Computed values

compound  symmetry  case  experimental value  functional  remark  result
CaPbO2S  P4mm  -  -  LDA  -  N(E) within ~0.2 eV of EF 0.206 states/eV per atom
Au3Tl2InO6  C2/m  -  -  r²SCAN  -  cell volume per atom 15.8 Å^3/atom
gamma-P3N5  Imm2  at 16 GPa  P3N5 (amorphous): optical gap = 5.1 eV (film, approximate value)  GLLB-SC  -  calculated E_gap 5.11 eV
Cu2CdTiS4  I-42m  -1.5% [100] uniaxial strain, lateral dimensions fixed  -  r²SCAN  -  E_strained − E_unstrained 1.408 meV per atom; uniaxial tensile stress (negative in compression) -1.508 GPa
Ba3ZnO4  R-3c  -  -  GGA-PBEsol  -  relative permittivity εr (electronic contribution, averaged over directions) 4.408; zero-frequency electronic refractive index (directional average) 2.100; birefringence n∥ − n⊥ relative to the optic axis -0.043
TiSnPtSe6  P312  at 6 GPa  -  optB88-vdW  without LO-TO splitting  highest phonon wavenumber at q = 0 (without LO–TO splitting) 237 cm-1
ordered AlP0.8Sb0.2  Imm2  -  -  PET-MAD-S 1.6 (machine-learned potential)  -  cell volume per atom 22.1 Å^3/atom
TiAu4  I4/m  +1.5% uniaxial strain along [100], other dimensions held  -  MACE-MPA-0 (machine-learned potential)  -  E_strained − E_unstrained 2.107 meV per atom; uniaxial tensile stress (negative in compression) 2.515 GPa
CsLaPbF6  P3  -  -  r²SCAN  -  cell volume per atom 17.1 Å^3/atom
AuSn2In  I-4m2  -  -  PET-OMat-S (machine-learned potential)  -  heat of formation 0.01 eV atom⁻¹
Ta3Mo5  Im-3m  -  -  revTPSS  doubtful: it includes the strain energy of another functional's geometry  heat of formation -0.16 eV atom⁻¹
RbCdSbBr2Cl4  C2  -  -  r²SCAN  -  ρ 3.322 g cm⁻³; mean nearest-neighbor separation 2.741 Å; lattice parameter a 7.126 Å; unit-cell edge length b 11.89 Å; lattice constant c 7.342 Å; lattice angle β of the conventional cell 93.36 degrees
Pt3Ag  P4/mmm  -  -  BEEF-vdW  -  calculated E_gap 0.00 eV
SnSi6C  P-42m  -2.4% isotropic strain within the (001) plane  -  MACE-MPA-0 (machine-learned potential)  -  cell volume per atom 18.5 Å^3/atom
In2AlAs3  P-3m1  -  -  r²SCAN  doubtful  N(E) within ~0.2 eV of EF 0.456 states/eV per atom
Cu2Rh3Al5  P4/mmm  -  -  MACE-MPA-0 (machine-learned potential)  without LO-TO splitting  highest phonon wavenumber at q = 0 (without LO–TO splitting) 336 cm-1